Simulation summary

Calculations on InSeO3H (space group P-1) with GGA-PBEsol yield a formation enthalpy of -0.80 eV per atom.

Calculations on C22H25Br2NO2S2Pb (space group P-1) with HSE06+D3(BJ) (remark: doubtful: the cell isn't fully relaxed) yield a formation enthalpy of -0.07 eV per atom.

With PET-OMat-S (machine-learned potential), we obtain for the Ni-Cu-In-Bi compound Ni2Cu2InBi (space group P-6m2) a formation enthalpy of 0.13 eV per atom.

Calculations on SrPt4As6 (space group C2/c) with MACE-MPA-0 (machine-learned potential) yield a formation enthalpy of -0.68 eV per atom.

With HSE06, we obtain for K2Na2PoS (space group P4/nmm) a formation enthalpy of -1.06 eV per atom.

Calculations on C10H8Br2I2Sb2Pt (space group P-1) with PET-MAD-S 1.6 (machine-learned potential) (remark: doubtful: it includes the strain energy of another functional's geometry) yield a formation enthalpy of 0.04 eV per atom.

With r²SCAN, we obtain for Ru3Ir4Co (space group Amm2) a formation enthalpy of 0.05 eV per atom.

With PET-MAD-S 1.6+D3(BJ) (machine-learned potential), we obtain for TeAsI (space group P3m1) a formation enthalpy of -0.26 eV per atom.

With r²SCAN, we obtain for mercury zinc telluride (HgZnTe2) (space group P3m1) a formation enthalpy of -0.35 eV per atom.

Calculations on potassium gold sulfide (KAuS2) (space group Cmcm) with PET-OMat-S (machine-learned potential) yield a formation enthalpy of -0.60 eV per atom.

Calculations on SbAsTe3 (space group P2_1/m) with GGA-PBEsol yield a formation enthalpy of -0.03 eV per atom.

With LAK, we obtain for the Mg-Ta-Co-Ga compound MgTaCo4Ga2 (space group P4/mmm) (remark: doubtful: it includes the strain energy of another functional's geometry) a formation enthalpy of -0.08 eV per atom.

Calculations on scandium hafnium tantalum oxide (ScHfTaO6) (space group P-31c) with SevenNet-0 (machine-learned potential) yield a formation enthalpy of -3.27 eV per atom.

Calculations on Ga2AlNAs2 (space group P3m1) with LDA (remark: doubtful: it includes the strain energy of another functional's geometry) yield a formation enthalpy of -0.23 eV per atom.

Calculations on Mg3Ag2P2S (space group P4/mmm) with SevenNet-l3i5 (machine-learned potential) yield a formation enthalpy of -0.52 eV per atom.

With MS0, we obtain for GeBiS (space group C2/m) (remark: doubtful: it includes the strain energy of another functional's geometry) a formation enthalpy of -0.10 eV per atom.